Calculated properties

compound	symmetry	system	theory	result
La3Ag2NiGaSn2	Amm2	-	r2SCAN meta-GGA	density of electronic states g(E) within roughly 0.4 eV on either side of the Fermi level 0.584 states/eV per atom; mixing enthalpy with respect to P-62m La3Ag2NiSn3 and P-62m La3Ag2NiGa3 -3.372 meV atom⁻¹
Sc7TaPt2Pd4Zn2	R3m	dopants far apart	TM	density of electronic states g(E) within roughly 0.4 eV on either side of the Fermi level 0.748 states/eV per atom
Sr2Cu2CoO2Se2	I4/mmm	Mg-for-Cu substitution, substituted fraction x = 1/8	GGA-PBEsol	density of electronic states g(E) within roughly 0.4 eV on either side of the Fermi level 0.343 states/eV per atom; spin polarization near EF -74.48 %; total spin magnetic moment of the cell 7.828 μ_B; largest atomic spin magnetic moment 1.744 μ_B
Y2IrRh	P4/mmm	neutral Y antisite on the Ir site, cell size N_atoms = 32	HSE06 hybrid DFT	density of electronic states g(E) within roughly 0.4 eV on either side of the Fermi level 0.358 states/eV per atom
PdAu	C2/m	-	HSEsol	density of electronic states g(E) within roughly 0.4 eV on either side of the Fermi level 0.483 states/eV per atom
L12 TaRh3	Pm-3m	Mo-for-Rh substitution, substituted fraction x = 1/24	GGA-PBEsol	density of electronic states g(E) within roughly 0.4 eV on either side of the Fermi level 0.628 states/eV per atom
In2CuMnS4	I-42m	neutral S vacancy defect, cell size N_atoms = 32	GGA-PBEsol	density of electronic states g(E) within roughly 0.4 eV on either side of the Fermi level 0.287 states/eV per atom; spin polarization near EF -45.34 %; total spin magnetic moment of the cell 17.57 μ_B; largest atomic spin magnetic moment 3.977 μ_B
Ba3Pt7Sn2	C2/m	neutral Ba-on-Pt antisite (6-fold site), 36-atom cell	HSE06 hybrid DFT	density of electronic states g(E) within roughly 0.4 eV on either side of the Fermi level 0.347 states/eV per atom
Ta4Co3Ru5Al4	P-43m	-	GGA-PBEsol	density of electronic states g(E) within roughly 0.4 eV on either side of the Fermi level 0.456 states/eV per atom; spin polarization near EF 30.81 %; largest atomic spin magnetic moment 0.818 μ_B; mixing enthalpy with respect to Fm-3m TaCo2Al and Fm-3m TaRu2Al 55.89 meV atom⁻¹
SrAu4ZnIn	I-4m2	neutral Au antisite on the In site, cell size N_atoms = 28	HSE06 hybrid DFT	density of electronic states g(E) within roughly 0.4 eV on either side of the Fermi level 0.290 states/eV per atom
ReWCr10	P-1	-	rev-vdW-DF2	density of electronic states g(E) within roughly 0.4 eV on either side of the Fermi level 0.905 states/eV per atom
Bi2O2Te	I4/mmm	S substituting for Te, 1 in 5	HSE06 hybrid DFT	density of electronic states g(E) within roughly 0.4 eV on either side of the Fermi level 0.010 states/eV per atom